LAK ΔSCF on r2SCAN geometries gives a random atom in amorphous oxide with a metal composition of In:Ga:Zn = 3:2:1 (pristine) (remark: not checked against measurements; a learned potential made the glass) a Ga 2p core-level shift (CLS) averaged over 4 sites and referenced to the mean Ga binding energy in the defect-free film of 0.19 eV, a Ga 2p chemical shift with respect to the average Ga 2p binding energy in the defect-free film, lowest of 4 sites of -0.05 eV, a ΔBE(Ga 2p) relative to the Ga mean in the defect-free film (max of 4 sites) of 0.79 eV, a 1σ spread of the Ga 2p core-level binding-energy shift over 4 sites of 0.40 eV, an In 3d core-level shift (CLS) averaged over 4 sites and referenced to the mean In binding energy in the defect-free film of 0.13 eV and an In 3d chemical shift with respect to the average In 3d binding energy in the defect-free film, lowest of 4 sites of -0.11 eV. HSE06 + Boltzmann transport with a constant relaxation time gives V3GeC (space group Cmcm, no. 63) (r²SCAN meta-GGA geometry, axes labelled b, c, a from longest to shortest) (remark: the same calculation in r2SCAN missed its lab check on Hall coefficients for a constant mean free path; so anisotropic that a polycrystal's value can lie far from the mean) an ordinary low-field Hall coefficient RH for B ∥ a at 295 K (negative for electrons) of -1.28 ×10⁻¹⁰ m³/C, an ordinary RH (B ∥ b, B → 0, 295 K) of -0.088 ×10⁻¹⁰ m³/C, a 295 K low-field ordinary Hall coefficient (B along c, electrons negative, holes positive) of -9.04 ×10⁻¹⁰ m³/C and an orientationally averaged weak-field ordinary Hall coefficient at 295 K of -3.47 ×10⁻¹⁰ m³/C.